Calculations on AlMe3 adsorbed on bare anatase TiO2(101) (molecular adsorption, coverage 0.86 nm⁻²) with RPBE-D3//r²SCAN+rVV10 (remark: not checked against measurements; counts from the monomer, though the vapour can be largely dimers) yield a binding energy to the surface (negative if bound) of -1.37 eV. With PBEsol ΔSCF on r²SCAN+rVV10 geometries, we obtain for a Hf atom (in C9H17HfN2; bonded to 2 N and 5 C, and to O of the surface) of the adsorbed product of the step O-H* + HfCp(NMe2)3 → O-Hf(C5H5)(NMe2)2* + HNMe2 on α-cristobalite SiO₂ (101) with silanol number αOH = 4.9 nm⁻² (single silanols) (coverage 0.61 × 10¹⁴ cm⁻²) (remark: not checked against measurements; the product may have lower forms; less sure for a transition metal in a compound) a Hf 4f7/2 CLS (reference: Hf coordinated to 3 N and 5 C in a free CpHf(NMe2)3 molecule) of 0.85 eV. With ωB97M-V//ωB97X-D3(BJ), we obtain for the gas-phase reaction HfCpCl3 + B(OH)(OSiH3)2 → Hf(OB(OSiH3)2)CpCl2 + HCl (second reactant: a molecular model of boron's hydroxyl; surface modeled: silica) a κ_Eckart (highest TS, 100 °C) of 1.1, a κ_Eckart (highest TS, 200 °C) of 1, a κ_Eckart (highest TS, 300 °C) of 1 and a κ_Eckart (highest TS, 400 °C) of 1. Calculations on gaseous Ru(PhEt)(dmbd) (PhEt: ethylbenzene, dmbd: 2,3-dimethylbutadiene) with PBE0-D3(BJ) yield an electric dipole moment of 2.21 D, a HOMO eigenvalue of -5.25 eV, a calculated energy difference between the LUMO and the HOMO of 4.97 eV, a zero-point energy (ZPE) of 795.0 kJ/mol, a S° at T = 298 K of 509 J/(mol K) and a harmonic wavenumber of the strongest infrared band of 3037 1/cm. Calculations on Si–N bond cleavage by aqueous OH⁻ in the silicon nitride cluster model Si(NH₂)₃-NHSi(NH₂)₃ (3 additional explicit water molecules, 1 M etchant, associative mechanism) with r²SCAN-D4/SMD//B3LYP-D4 (remark: this method missed its lab check; in ωB97M-V/SMD it lies below a neighboring minimum, so is no barrier from that side) yield a Gibbs free energy of the second transition state (H transfer) relative to the separated reactants at 25 °C of 27.8 kJ/mol. With DFT (r2SCAN), we obtain for TaN [P6̄m2] (WC structure, uniaxial tensile stress along [21̄1̄0] superimposed on a constant 2 GPa hydrostatic tension, stress and strain measured from the hydrostatically prestressed state) a true stress at 15% tensile strain of 56.9 GPa, a true stress at 17.5% tensile strain of 61.1 GPa, a true stress at 20% tensile strain of 64.0 GPa, a true stress at 22.5% tensile strain of 65.7 GPa, a true stress at 25% tensile strain of 66.1 GPa and a true stress at 27.5% tensile strain of 65.9 GPa. Calculations on one rhodium atom on an unsupported 1H-MoSe₂ monolayer with two neighbouring columns of selenium removed with RPBE on r²SCAN+rVV10 geometries (remark: the same calculation in r2SCAN+rVV10 missed its lab check) yield a binding energy at the most stable site, relative to the free atom (positive = bound) of 4.52 eV, a transition-state energy for penetration relative to the free atom of -4.16 eV, a ΔE_min (ref. adatom on pristine sheet) of -2.41 eV and a relative energy of the pass-through transition state (zero: adatom on pristine sheet) of -2.05 eV. Calculations on a free pair of neutral phosphorus and tantalum atoms (spin-polarized (unrestricted), lowest state found) with scalar-relativistic r²SCAN yield a spin-squared expectation value ⟨S²⟩ at 2 Å of 0.86. With DD-r²SCAN, we obtain for the Mg_Hf–Cuᵢ complex in monoclinic HfO₂ [P2₁/c] (lowest-energy configuration for each charge state) (remark: the supercell may bias an open shell's anisotropy; not checked against measurements) a biaxial strain coefficient of the formation energy, (001) plane, tensile strain positive, charge state q = 0 of -64 meV/% and a dE_f/dε (uniaxial stress ∥ [100], tensile ε > 0, q = 0) of -65 meV/%. With DFT (r2SCAN), we obtain for Ga₂O₃ [C2/m] (β-gallia-type structure, axes b < c < a, β = 104°, in hydrostatic tension) (remark: past the first instability in r2SCAN) a mean stress σm in hydrostatic tension at 4% mean normal strain of 16.7 GPa, a mean stress σm in hydrostatic tension at 4.5% mean normal strain of 17.9 GPa and a mean stress σm in hydrostatic tension at 4.8% mean normal strain of 18.4 GPa. Calculations on the model's 4 Si atoms bonded to three O and one Si in the Si in a stack of SiO2 on Si(001) with PBEsol on HSE06 geometries (remark: atoms' shifts narrowly missed their lab check; one small model of the interface; the frozen core made Si's shifts 12% too large in test molecules) yield an average initial-state Si 2p core-level binding energy shift with respect to the mean line position within the silicon of 1.28 eV, a minimum initial-state Si 2p core-level shift relative to the mean line inside the Si of 0.91 eV and a highest initial-state Si 2p XPS chemical shift from the mean peak position inside the silicon of 1.45 eV. Calculations on the gas-phase dissociation Ta(NtBu)(NEt2)⁺ (rearranged) → Ta(NEt2)⁺ (rearranged) + NtBu with ωB97M-V//ωB97X-D3(BJ) (remark: not checked against measurements; a ground state's spin is unsure) yield a ΔE_diss(0 K) of 6.44 eV. With r²SCAN-D4/SMD//B3LYP-D4 with 12 explicit outer waters, we obtain for the reaction [MoO₄]²⁻ + C₄H₆O₆ ⇌ [MoO₂(C₄H₃O₆)(OH)(H₂O)]²⁻ in aqueous solution (ligand, in any protonation state: L-tartrate) (remark: not checked against measurements, and ωB97M-V/SMD's mean absolute error on binding constants is 1.8 log units) a log10(Keq) at T = 25 °C of 6.0. Calculations on vacancy-mediated fluorine diffusion on the oxygen sublattice in α-quartz GeO₂ (path: the lowest for long-range travel, charge +1) with hybrid DFT (HSE06) (remark: a rival form or path lies close; not checked against measurements) yield a migration volume ΔVm = ∂Em/∂P of -10.6 Å^3, a dE_m/dε for in-plane biaxial strain, (001) plane (ε > 0 in tension) of 18 meV/%, a smallest signed change in migration barrier per unit tensile strain over all orientations, uniaxial stress along [100] of -27 meV/% and a max. dE_m/dε over orientations (uniaxial stress ∥ [100], tensile ε > 0) of 41 meV/%. With DFT (r2SCAN), we obtain for a Ga atom (bonded to 5 O at 1.87 to 1.97 Å) in a-InGaZnO₄ at a low density of 5.24 g/cm³ (pristine structure from quench run 1) (remark: such values missed their lab check; a learned potential made the glass) a quadrupole interaction constant C_Q of the ⁷¹Ga nucleus of 10.2 MHz and an electric field gradient asymmetry parameter of 0.75. With PBE0-D3(BJ)/SMD//B3LYP-D4, we obtain for the aqueous cleavage of the Si-H bond of Si(SiH3)3-H (a cluster model of silicon) by OH⁻ with N(CH3)4⁺ (with 3 extra water molecules treated explicitly, 1 mol L⁻¹ preassembled etchant, via an associative pathway) (remark: this method missed its lab check) a Gibbs free energy of association of the separated reactants into the reactant complex at 25 °C of 25.1 kJ/mol, a ΔG‡(TS1) vs. separated reactants (Si–O formation, 25 °C) of 52.4 kJ/mol, a ΔG(INT1, adduct) at 25 °C relative to separated reactants of 31.8 kJ/mol, a Gibbs energy of the 2nd intermediate with respect to the infinitely separated reactants at 25 °C (bond ruptured, new group attached to the centre) of 72.1 kJ/mol, a TS3 Gibbs energy vs. free reactants (2 H transfers, 25 °C) of 71.9 kJ/mol and a G_rel of the product complex (25 °C, reference: infinitely separated reactants) of -49.7 kJ/mol. Calculations on Ni(CH3C(O)CHC(CH2)O) adsorbed on Ni/Si-terminated NiSi(010) (axes b < a < c) with RPBE//rev-vdW-DF2 (remark: the same calculation in rev-vdW-DF2 missed its lab check) yield an energy of formation from Ni(s), CH₄(g), H₂O(g) and H₂(g) of 5.67 eV. With hybrid DFT (HSE06), we obtain for Zr₃Te [I4̄] (r²SCAN geometry) a ballistic conductance per unit area across the (001) plane of 0.112 ×10¹⁵ S/m², a ballistic conductance per unit area across the (100) plane of 0.172 ×10¹⁵ S/m², a ballistic conductance per unit area across the (110) plane of 0.175 ×10¹⁵ S/m², a ballistic conductance per unit area across the (101) plane of 0.131 ×10¹⁵ S/m² and a ballistic conductance per unit area across the (111) plane of 0.142 ×10¹⁵ S/m². With DFT (r2SCAN), we obtain for an O atom (bonded to 1 In, 1 Ga and 1 Zn; 3.31 Å from the defect) at interstitial H (charge -1; as H on metal; nearest metals Zn at 1.7 Å, In at 1.9 Å, Zn at 3.2 Å, Ga at 3.3 Å and Ga at 3.3 Å) in amorphous In-Ga-Zn oxide (In:Ga:Zn = 1:1:2) (remark: such values missed their lab check; a learned potential made the glass; usually not the lowest form at this charge; the sign means little, as η is near 1) a ¹⁷O quadrupole coupling constant (C_Q) of 4.35 MHz and an electric field gradient asymmetry parameter of 0.91. Calculations on the Sn monovacancy in free-standing puckered SnS monolayer with r²SCAN+rVV10+SOC (remark: such values missed their lab check) yield a trap level Et − Ev (0/2-) of 0.83 eV, a trap depth Ec − Et (0/2-) of 0.96 eV and an ε(0/-2) − E_vac of -4.13 eV. Calculations on gaseous AuF3 (name: gold trifluoride) with ωB97X-D3(BJ) yield a shortest Au–F bond length (central atom to ligand) of 1.873 Å, a maximum centre-to-ligand Au–F distance of 1.893 Å, a minimum F-Au-F angle of 94 ° and a widest angle at gold between two Au–F bonds of 172 °. With LAK ΔSCF on r²SCAN geometries, we obtain for a Ga atom (neighbours O at 1.90, 1.90, 1.97 and 2.09 Å; H at 1.56 Å; nearest metal Ga at 2.92 Å; 1.56 Å from the defect) at interstitial H (charge -1; as H on metal; nearest metals Ga at 1.6 Å, Ga at 2.5 Å, Ga at 2.8 Å, Ga at 3.0 Å and Ga at 3.3 Å) in amorphous gallium zinc oxide with an atomic Ga:Zn ratio of 5:1 (remark: not checked against measurements; a learned potential made the glass; usually not the lowest form at this charge; without the cell's charged background, about 0.2 eV higher per unit of positive charge) a ΔEB(Ga 2p) with respect to the pristine-film Ga average of -0.66 eV. Calculations on the reaction Sr-O + H2O → Sr-OH + H-O of one molecule with one Sr-O bond in amorphous phase of SrTiO₃ (for cleavage of one typical Sr–O bond of length 2.65 Å, Sr center bound to 7 O, departing O bound to 1 Ti and 3 Sr, angles at O of 101°, 116° and 125° to the bond) with r²SCAN+rVV10 (remark: barely checked against measurements; a learned potential made the glass; other bonds change too; probably about 0.2 eV too low, to judge by coupled cluster on molecules; the search is unsure in glasses with a metal; next to no barrier is left with zero-point energy; a higher saddle may lie on the way) yield an Ea (from the molecule's lowest state next to the bond) of 0.02 eV. With RPBE//rev-vdW-DF2, we obtain for the reaction MoO(acac)2(OH)* + H* → MoO(acac)2* + H2O* on Mo(321) (acac: acetylacetonate) (remark: a lower path, on which other bonds change too, may exist; only an estimate, as no saddle converged) an E_act vs. separately adsorbed reactants of 2.46 eV. With ωB97M-V//ωB97X-D3(BJ), we obtain for the gas-phase ion-pair formation e⁻ + RuCpMe → RuMe⁺ + Cp⁻ + e⁻ (remark: not checked against measurements; a ground state's spin is unsure) an Eth (thermochemical, 0 K) of 9.58 eV. With harmonic transition-state theory on RPBE//rev-vdW-DF2, we obtain for CHCOH(ads) → COH(ads) + CH(ads) on Rh(111) (remark: no saddle, as the path falls straight to the products) a decadic logarithm of the forward rate coefficient in s⁻¹ at 200 °C of 7.8, a decadic logarithm of the forward rate coefficient in s⁻¹ at 300 °C of 8.7, a decadic logarithm of the forward rate coefficient in s⁻¹ at 400 °C of 9.3, a log₁₀(k_−1/s⁻¹), reverse step, per site with θ = 1 for each reacting adsorbate, T = 300 °C of 3.1 and a base-10 logarithm of the reactive sticking coefficient at 300 °C of 0.0. Calculations on H atom transfer from adsorbed CHOH to the Si-terminated Mo₅Si₃(110) surface, leaving COH* with optB88-vdW//rev-vdW-DF2 (remark: not checked against measurements) yield a ΔrE for separately adsorbed species of -0.54 eV. With hybrid DFT (HSE06), we obtain for Mn on Si's site in β-Si3N4 [P63/m] (in its lowest form at each charge) (remark: the supercell may bias an open shell's anisotropy; not checked against measurements) an E_f(strained) − E_f(unstrained) for q = -2 at EF = E_VBM, hydrostatic ΔV/V0 = -1.5% of 284 meV, an E_f(strained) − E_f(unstrained) for q = -2 at EF = E_VBM, hydrostatic ΔV/V0 = +1.5% of -284 meV, a strain-induced shift in formation energy under -2% in-plane biaxial strain on (001), q = -2, EF = E_VBM of 476 meV, a strain-induced shift in formation energy under +2% in-plane biaxial strain on (001), q = -2, EF = E_VBM of -551 meV, a ΔE_form (-1% strain, uniaxial stress ∥ [100], q = -2, EF at VBM, most stable orientation) of 16 meV and a ΔE_form (+1% strain, uniaxial stress ∥ [100], q = -2, EF at VBM, most stable orientation) of -118 meV. With r²SCAN on r²SCAN+rVV10 geometries, we obtain for an O atom (in ClMoO2; bonded to Mo, and to In of the surface; one of 2 alike) of reacted MoO2Cl2 (split into ClMoO2 (on In and O) and Cl (on In)) on bare (111) surface of cubic bixbyite In₂O₃ (coverage 0.56 × 10¹⁴ cm⁻²) (remark: other products may be lower) a Bader atomic charge q(O) in the electronic ground state of -0.95 e, a Bader charge of O with the core hole (hole charge included) of -0.62 e and a Bader electrons gained by the adsorbate upon core-hole creation (overestimates the charge transfer) of 0.35. Calculations on the Cl_N defect in wurtzite AlN [P6₃mc] (neutral charge state, relaxed off-site Cl, defect density 1e20 cm^-3, orientation-averaged) with r²SCAN + T-matrix and Boltzmann transport (remark: this method missed its lab check; the change in the bonds probably reaches beyond the atoms calculated) yield a κL reduction at 300 K of 72 % and an increase in inverse thermal conductivity at 300 K of 7.5 m K/kW. With LAK, we obtain for MAX-phase GaTi₂N (r²SCAN geometry) a ballistic conductance per unit area across the (0001) plane of 0.475 ×10¹⁵ S/m², a ballistic conductance per unit area across the (101̄0) plane of 0.479 ×10¹⁵ S/m², a ballistic conductance per unit area across the (112̄0) plane of 0.476 ×10¹⁵ S/m² and a ballistic conductance per unit area across the (101̄1) plane of 0.497 ×10¹⁵ S/m². With CCSD(T)//ωB97X-D3(BJ), we obtain for the SiF₂I⁺ + Br + 2e⁻ channel in electron ionization of gaseous SiF₂BrI (remark: not checked against measurements) an Eth (thermochemical, 0 K) of 12.08 eV.